Simulation summary

formula  space group  functional  sizes of the largest moments within atomic spheres (Am) [μB]  sizes of the largest moments within atomic spheres (Ti) [μB]
YAm3Ti4O12  P1  HSE06  5.97  0.62